According to transition-state theory on r2SCAN+rVV10, the reaction O-H* + MoF6 → O-MoF5* + HF on aminated monoclinic HfO2(001), with 3.8 bridging NH2 and 3.8 bridging OH per nm² (1.06 nm² cell, gas at 10 Pa) (remark: not checked against measurements; the slab has a lower form) has a Arrhenius activation energy of desorption of the gaseous product (250 °C) of 0.72 eV, a log10 of the prefactor of desorption of the gaseous product in s⁻¹ (250 °C) of 16.4 and a log10 of the rate constant of desorption of the gaseous product in s⁻¹ (250 °C) of 9.5.